With DFT-r2SCAN, we obtain for intermetallic CaLa₅Sn₃ in Pnma a surface energy of the lowest termination of the easiest face of 0.71 J/m².